{"formula": "YTi2Ru3", "sg": "P4/mmm", "xc": "MACE-MPA-0 (machine-learned potential)", "volume [Å³ per atom]": 16.3}
{"formula": "Ba2ZnAsBi", "sg": "Cmc21", "xc": "PET-OMat-S (machine-learned potential)", "volume [Å³ per atom]": 35.7}